First-principles data

We ran ωB97M-V/SMD//B3LYP-D4 on Si-Br hydrolysis of Si(SiH3)3-Br by H2O (halogen-etched Si cluster model, aqueous) (no additional explicit H2O molecules, 1 mol/L etchant, direct route without an adduct) (remark: this method missed its lab check; rough, as its top isn't a saddle) and found that its Gibbs energy barrier at 25 °C (largest rise from the reactants or any minimum reached first) is 103.3 kJ/mol and its log10 of the Eyring rate per bond in s⁻¹ (25 °C, in pure water) is -5.3. When an O vacancy with added NH near the interface of monoclinic HfO2(001) on amorphous SiO2 (2.0 Å into the amorphous SiO2 from interface 1) is calculated with HISS (remark: one site in one model; includes a wider rearrangement of the stack; the same calculation in HSE06 missed its lab check), the transition level above valence band of monoclinic HfO2 (+4/+3) is 0.98 eV. When a Ti_{Si}-P_{Si} pair in 4H-SiC (4H polytype, charge 0, spin 1/2, on the quasi-cubic site of Si and the quasi-cubic site of Si, about C1 symmetry, nucleus: Si with 4 C at 1.84 to 1.91 Å, 3.02 Å from the atom with the most spin) is calculated with DD-PBE0 on HSE06 geometries, the net spin on the atom (in its Voronoi cell) is 0.009 electrons. We ran rev-vdW-DF2//r2SCAN+rVV10 on the etch step *TaO + *Cl → TaOCl(g) (the Ta is an adatom, and takes Cl from the terrace) on Ta(110) with a terrace Cl density of 0.8 per nm² (cell area 1.23 nm²) (remark: not checked against measurements) and found that its activation barrier (from the start of the path) is 0.35 eV and its reverse barrier (from the adsorbed products) is 0.29 eV. When vanadium on the In site in w-InN (direction-averaged, q = +2, n_def = 1e20 cm⁻³, carrier-phonon scattering not included) is calculated with HSE06 (partly with r2SCAN force constants) + T-matrix and Boltzmann transport (remark: the same calculation in r2SCAN missed its lab check on dopants that give free carriers; the change in the bonds probably reaches beyond the atoms calculated; from a small supercell, whose images affect the defect strongly), the lattice thermal conductivity at 300 K (with only the defect's mass change) is 86.3 W/(m K). We ran hybrid DFT (HSE06) on an O vacancy with added Cl near the Al2SiO5/GaN(0001) interface (interface 1 between GaN (Ga face, (0001)) and amorphous Al2SiO5, 0.8 Å into the Al2SiO5) (remark: one site in one model; not checked against measurements) and found that its binding energy (positive if bound) relative to a free Cl atom (charge +1 before and after) is 3.50 eV and its binding energy (positive if bound) relative to a free Cl atom (Fermi level at the CBM of GaN) is 3.02 eV. We ran DFT (r2SCAN) on an In atom (neighbours O at 2.11, 2.12, 2.19, 2.19 and 2.30 Å; nearest metal Zn at 3.09 Å; 4.18 Å from the defect) at an O vacancy with one H 2.7 Å away (charge 0; as H on metal; the missing O was bonded to 1 In, 1 Ga and 1 Zn; the metals nearest to the vacant site are In at 2.0 Å, Zn at 2.1 Å, Zn at 2.3 Å, Zn at 3.1 Å and In at 3.2 Å) in amorphous InGaZnO4 (remark: not checked against measurements; a learned potential made the glass; the structure isn't a minimum in HSE06; it may ionize in a larger cell; this method's Ga and In couplings were 30 to 70% too small in two measured radicals; the isotropic part lacks core polarization; this form is never the stable one in HSE06) and found that its isotropic ¹¹⁵In hyperfine coupling is 149 MHz, its principal ¹¹⁵In hyperfine value (smallest in size) is 148 MHz, its principal ¹¹⁵In hyperfine value (middle in size) is 149 MHz and its principal ¹¹⁵In hyperfine value (largest in size) is 151 MHz. When an added B atom (bonded to 1 O at 1.37 Å and 4 Mo at 2.17 to 2.58 Å; 1.2 Å outside the electrode's outer plane) at interstitial B (1.2 Å outside the electrode's outer plane) in a stack of Mo(110)/a-Al2O3/Mo(110) stack with 6.2 extra O atoms per nm² is calculated with PBEsol ΔSCF on r2SCAN geometries (remark: atoms' shifts narrowly missed their lab check; one small model of the interface; the stack has a lower, rebuilt form; includes a wider rearrangement of the stack; atoms move off their sites; the oxide's binding energies are probably too high), the core-level B 1s binding energy (from the Fermi level, calibrated to one measured line) is 189.09 eV.